First-principles data

crystal, symmetry, functional, remark, result, experiment
Fe3Na7O10, C2/m, r2SCAN+U, -, calculated least direct gap 0.70 eV, -
NdLiS2, Pm, HSE06, 4f levels left out, calculated least direct gap 0.92 eV, -
MnZnS2, I-42d, r²SCAN, -, calculated least direct gap 2.83 eV, -
MnZnO3, Pnma, GGA-PBE, -, calculated least direct gap 0.93 eV, -
NaCuNiF6, R3, HSE06, -, calculated least direct gap 2.87 eV; density 3.95 g/cm³, -
Mg8RbSe8Br, Imm2, r2SCANh, -, calculated least direct gap 3.58 eV; density 3.23 g/cm³; energy above competing phases 72 meV/atom, -
Al3LiSb2Te2, P-4m2, HSE06, -, calculated least direct gap 2.04 eV, -
CoNa2N, P4/mmm, r²SCAN, -, calculated least direct gap 0.67 eV, -
Mg2FeH4, Cmcm, HSE06, -, calculated least direct gap 2.43 eV, -
Sn3Pt3ZrTh2, Imm2, HSE06, -, calculated least direct gap 1.21 eV, -
ZnPtO3, R-3, HSE06, -, calculated least direct gap 3.51 eV; density 9.45 g/cm³; energy above competing phases 37 meV/atom, -
Ba2OTe, P4/nmm, HSE06, -, calculated least direct gap 2.64 eV, optical gap 3.0 eV (approximate value)